DFT results

When monoclinic Sc₂YN₃ in C2/m is calculated with PBEsol, the density ρ is 4.982 g/cc, the mean nearest-neighbor separation is 2.258 Å, the cell length a is 16.93 Å, the length of lattice vector b is 3.260 Å, the unit cell dimension c is 5.660 Å and the lattice angle β of the conventional cell is 109.5 degrees. We ran PBEsol on monoclinic AlB₂N₂As in Cm and found that its density ρ is 2.728 g/cc, its mean nearest-neighbor separation is 1.624 Å, its cell length a is 9.728 Å, its length of lattice vector b is 2.567 Å, its unit cell dimension c is 7.906 Å and its lattice angle β of the conventional cell is 110.9 degrees. We ran PBE on wurtzite SiGe in P6₃mc and found that its density ρ is 3.814 g/cc, its mean nearest-neighbor separation is 2.420 Å, its cell length a is 3.943 Å, its unit cell dimension c is 6.512 Å and its shortest interatomic distance involving Si is 2.420 Å. When monoclinic CoNiPbS₄ in Cm is calculated with PBEsol, the density ρ is 5.753 g/cc, the mean nearest-neighbor separation is 2.239 Å, the cell length a is 11.52 Å, the length of lattice vector b is 3.545 Å, the unit cell dimension c is 6.590 Å and the lattice angle β of the conventional cell is 103.6 degrees.